Calculated properties

| Compound | Symmetry | Case | Method | Remark | Result |
|---|---|---|---|---|---|
| Mg3Cd2Zn3O8 | P3m1 | - | DFT-PBE | - | hole effective mass (harmonic mean over directions) 0.746 m₀ |
| NbSeTe | P63mc | - | TPSS | doubtful: it includes the strain energy of another functional's geometry | heat of formation -0.65 eV atom⁻¹ |
| orthorhombic barium diiodide | Pnma | +2.25% axial strain in the [100] direction | PBE0 | - | calculated E_gap 5.11 eV |
| Zn4WO7 | F-43m | +1% (111) biaxial strain | DFT (LDA) | - | mean in-plane normal stress in the tension-positive convention 2.453 GPa |